Cd3Zn5S4Se4 (space group P3m1) was studied in Stillinger-Weber (force field), where its shear modulus (Hill average) equals 33.92 GPa, its Young's modulus (Hill average) equals 87.76 GPa, its elastic constant C11 equals 117.5 GPa, its elastic constant C12 equals 48.88 GPa, its elastic constant C13 equals 45.02 GPa and its elastic constant C33 equals 125.1 GPa.